DFT results

Q: What does HSE06 on r2SCAN geometries give for P-4m2 InAlP$_2$ doped with 1.4×10²¹ cm⁻³ Be (12.5% of the Al sites) (ordered alloy, periodic array of neutral dopants, at the undoped r2SCAN lattice, no spin-orbit coupling) (remark: not checked against measurements)?
A: The host-core-aligned shift of the valence band maximum (VBM) with doping is 0.175 eV, the spectral weight retained by the valence band edge is 99 %, the Be character at the top of the valence band is 0.9 %, the shift of the conduction band minimum on doping, referenced to the host atomic cores is 0.120 eV, the Bloch spectral weight of the CB edge is 100 % and the Be contribution to the conduction band minimum is 1.4 %.

Q: What does LAK on r2SCAN geometries give for ZnSe (F-43m) with As on 3.12% of the Se sites (6.9×10²⁰ cm⁻³) (periodic array of neutral dopants, at the undoped r2SCAN lattice, no spin-orbit coupling) (remark: not checked against measurements)?
A: The host-core-aligned shift of the valence band maximum (VBM) with doping is 0.200 eV, the spectral weight retained by the valence band edge is 75 %, the As character at the top of the valence band is 13 %, the spin splitting at the top of the valence band (E$_{minority}$ − E$_{majority}$) is 0.051 eV, the shift of the conduction band minimum on doping, referenced to the host atomic cores is 0.072 eV and the Bloch spectral weight of the CB edge is 99 %.

Task: estimate the LAK on r2SCAN+rVV10 geometries result for HfS2 (P-3m1) with Cl on 5.56% of the S sites (1.7×10²¹ cm⁻³) (bulk layered crystal, periodic array of neutral dopants, at the undoped r2SCAN+rVV10 lattice, no spin-orbit coupling) (remark: not checked against measurements).
Answer: host-core-aligned shift of the valence band maximum (VBM) with doping -0.143 eV, spectral weight retained by the valence band edge 90 %, Cl character at the top of the valence band 1.3 %, shift of the conduction band minimum on doping, referenced to the host atomic cores -0.021 eV, Bloch spectral weight of the CB edge 97 % and Cl contribution to the conduction band minimum 0.4 %

Task: estimate the LAK on r2SCAN geometries result for bulk BP (F-43m) in which 1.56% of the phosphorus sites are occupied by silicon (impurity density 6.7×10²⁰ cm⁻³) (periodic array of neutral dopants, at the undoped r2SCAN lattice, no spin-orbit coupling) (remark: not checked against measurements).
Answer: host-core-aligned shift of the valence band maximum (VBM) with doping 0.114 eV, spectral weight retained by the valence band edge 93 %, Si character at the top of the valence band 2.8 %, shift of the conduction band minimum on doping, referenced to the host atomic cores 0.037 eV, Bloch spectral weight of the CB edge 99 % and Si contribution to the conduction band minimum 0.4 %

Q: What does LAK on r2SCAN geometries give for SnO$_2$ (P42/mnm) at a substitutional As doping level of 5.7×10²⁰/cm³ (2.08% of Sn positions) (periodic array of neutral dopants, at the undoped r2SCAN lattice, no spin-orbit coupling) (remark: not checked against measurements)?
A: The host-core-aligned shift of the valence band maximum (VBM) with doping is -0.001 eV, the spectral weight retained by the valence band edge is 99 %, the As character at the top of the valence band is 0.0 %, the shift of the conduction band minimum on doping, referenced to the host atomic cores is -0.191 eV, the Bloch spectral weight of the CB edge is 93 % and the As contribution to the conduction band minimum is 4.2 %.

Task: estimate the TASK on r2SCAN geometries result for bulk ZnTe (F-43m) in which 3.12% of the zinc sites are occupied by copper (impurity density 5.6×10²⁰ cm⁻³) (periodic array of neutral dopants, at the undoped r2SCAN+rVV10 lattice, no spin-orbit coupling) (remark: not checked against measurements).
Answer: host-core-aligned shift of the valence band maximum (VBM) with doping 0.152 eV, spectral weight retained by the valence band edge 82 %, Cu character at the top of the valence band 14 %, spin splitting at the top of the valence band (E$_{minority}$ − E$_{majority}$) 0.048 eV, shift of the conduction band minimum on doping, referenced to the host atomic cores 0.021 eV and Bloch spectral weight of the CB edge 98 %

Task: estimate the TASK on r2SCAN geometries result for InSb (F-43m) with S on 6.25% of the Sb sites (9.0×10²⁰ cm⁻³) (periodic array of neutral dopants, at the undoped r2SCAN+rVV10 lattice, no spin-orbit coupling) (remark: not checked against measurements).
Answer: host-core-aligned shift of the valence band maximum (VBM) with doping -0.150 eV, spectral weight retained by the valence band edge 91 %, S character at the top of the valence band 1.6 %, shift of the conduction band minimum on doping, referenced to the host atomic cores -0.358 eV, Bloch spectral weight of the CB edge 91 % and S contribution to the conduction band minimum 3.2 %

Task: estimate the r2SCAN meta-GGA result for SnO$_2$ (P42/mnm) at a substitutional Se doping level of 5.7×10²⁰/cm³ (1.04% of O positions) (periodic array of neutral dopants, at the undoped r2SCAN lattice, site symmetry m, no spin-orbit coupling) (remark: not checked against measurements; another form is close in energy, and other methods may prefer it).
Answer: host-core-aligned shift of the valence band maximum (VBM) with doping -0.038 eV, spectral weight retained by the valence band edge 91 %, Se character at the top of the valence band 0.8 %, shift of the conduction band minimum on doping, referenced to the host atomic cores 0.061 eV, Bloch spectral weight of the CB edge 98 % and Se contribution to the conduction band minimum 1.2 %